At the DFT-r2SCAN level, the complex formed by a C-on-O substitution and a C-on-O substitution in o-HfO₂ (space group Pca2₁, No. 29) (in its lowest form at each charge) (remark: not checked against measurements) shows a (+/0) thermodynamic transition level above the valence band edge of 2.70 eV, a pressure coefficient of ε(+1/0) − E_V of -3 meV/GPa and a pressure derivative of the (+1/0) level depth below the conduction-band minimum of 15 meV/GPa. At the ωB97M-V/SMD//B3LYP-D4 level, the cleavage of the Si–N bond of the silicon nitride cluster model Si(NH₂)₃-NH₂ by H₂SO₄ in aqueous solution (3 further explicit waters, etchant at 1 mol/L, its parts already together, associative path) (remark: this method missed its lab check; ωB97M-V's Si-N barriers are far below those from measured etch rates) shows a ΔG‡ at 25 °C (maximum rise in G from the reactants or any prior on- or off-path minimum) of 43.5 kJ mol⁻¹ and a log10 of the Eyring rate constant per bond (s⁻¹) at 25 °C and 1 M preassociated etchant of 5.2. At the DFT-r2SCAN level, an O atom (bonded to 1 In, 1 Ga and 2 Zn; 3.04 Å from the defect) at an O vacancy holding one H (charge -1; as H on metal; the missing O was bonded to 1 Ga and 3 Zn; nearest metals Ga at 1.6 Å, Zn at 1.6 Å, Ga at 2.0 Å, Ga at 3.2 Å and Ga at 3.3 Å) in amorphous multicomponent oxide with In, Ga and Zn cations in a mole ratio of 1:3:2 (remark: not checked against measurements; a learned potential made the glass; it may ionize in a larger cell; metals trap two of the electrons, and in HSE06 such forms are almost never as stable as charge +1; without the cell's charged background, about 0.2 eV higher per unit of positive charge; with the core hole its sign may differ) shows a ΔE_B(O 1s, initial state) with respect to the pristine-film O average of -0.14 eV and a ΔE_B(O 1s, initial state) with respect to the same site in the defect-free cell of 0.04 eV. At the scalar-relativistic r2SCAN level, an isolated pair of neutral Na and In atoms (lowest electronic state found, positive if the In end is positive) shows a dipole moment at a separation of 0.2 Å of -1.00 D, a dipole moment at a separation of 0.25 Å of -1.80 D, a dipole moment at a separation of 0.3 Å of -2.54 D, a dipole moment at a separation of 0.35 Å of -3.04 D, a dipole moment at a separation of 0.4 Å of -0.11 D and a dipole moment at a separation of 0.45 Å of -0.75 D. At the B3LYP-D4/C-PCM with no outer waters level, the [HfF₇]³⁻ trianion in the aqueous phase (capped trigonal prismatic, singlet) shows a highest harmonic frequency of 497 cm⁻¹. According to ωB97M-V//ωB97X-D3(BJ), gaseous HfH(iPr)3 (name: hydridotriisopropylhafnium) has a cation relaxation energy (E_rearranged − E_neutral geometry) of -1.08 eV. According to optB88-vdW//r2SCAN+rVV10, the reaction Si-H* + SiMe3(NMe2) → Si-SiMe3* + HNMe2 (SiMe3(NMe2) = (dimethylamino)trimethylsilane) on silicon (100)-(2×1) surface in which every dimer carries one OH group and one hydrogen atom (OH always on the same side of the row) (1.18 nm² cell) (remark: r2SCAN+rVV10 missed its lab check on barriers) has an activation energy E_a referenced to the adsorbed state of 1.53 eV and a saddle-point energy relative to the isolated reactants of 0.57 eV. According to r2SCAN on HSE06 geometries, the complex formed by an Al-on-Si substitution and a B-on-Si substitution in alpha-quartz SiO₂ (charge -1, spin 1/2, about C1 symmetry, nucleus: Al with 4 O at 1.70 to 1.84 Å, part of the defect, 1.84 Å from the atom with the most spin) (remark: HSE06, which gave the structure, may spread the hole too far) has a ²⁷Al nuclear quadrupole coupling constant (NQCC) of 8.50 MHz and a Voronoi atomic spin population ρ of -0.005 electrons. At the scalar-relativistic CCSD(T) level, an isolated system of one neutral neon atom and one neutral tantalum atom (lowest electronic state found, relative to the separate atoms) (remark: not checked against measurements) shows an interatomic potential energy U(r) at r = 0.6 Å of 576.3 eV and an interatomic potential energy U(r) at r = 0.7 Å of 325.0 eV. At the LAK on r2SCAN geometries level, an In atom (neighbours O at 2.09, 2.15, 2.15, 2.16 and 2.24 Å; nearest metal Zn at 2.99 Å; 5.34 Å from the defect) at an O vacancy (charge +1; the missing O was bonded to 3 In and 1 Zn; nearest metals Zn at 1.8 Å, In at 2.3 Å, In at 2.5 Å, In at 2.8 Å and In at 2.9 Å) in amorphous multicomponent oxide with In, Ga and Zn cations in a mole ratio of 5:1:6 (remark: not checked against measurements; a learned potential made the glass; it may ionize in a larger cell; the isotropic part lacks core polarization; this form is never the stable one in HSE06) shows an a_iso(¹¹⁵In) of 94.0 MHz, a principal hyperfine parameter A_ii of ¹¹⁵In (smallest in magnitude) of 91.0 MHz, an intermediate-magnitude principal value of the ¹¹⁵In hyperfine tensor of 91.0 MHz and a ¹¹⁵In hyperfine coupling tensor principal component (largest in magnitude) of 101 MHz. According to transition-state theory on rev-vdW-DF2//r2SCAN+rVV10, tricarbonyl(trimethylenemethane)ruthenium adsorbed on a full inhibitor layer of ethanol (bound by EtOH → C2H5O* + ½ H2; 4.2 per nm²), less one molecule per cell, on clean platinum (111) surface (1.67 nm² cell) (remark: not checked against measurements; with estimated vibrations) has a base-10 logarithm of the rate constant for desorption of the intact molecule in s⁻¹ at 150 °C of 12.2. At the r2SCAN+rVV10 level, Pca2₁ HfO₂ with 6.25% Y on cation sites, compensated by vacancies on 1.56% of O sites ((001) film at 0% biaxial strain, one quasi-random Hf30Y2O63 cell) (remark: not checked against measurements) shows a one third of the trace of the static dielectric tensor at fixed strain of 21.0, a low-frequency dielectric constant along the growth direction at constant strain of 22.0, a direction-averaged optical permittivity of 4.67, an ε_a at fixed strain (static, long axis) of 18.6, a clamped static relative permittivity along b of 22.3 and an ε_33^S (static, polar axis c) of 22.0.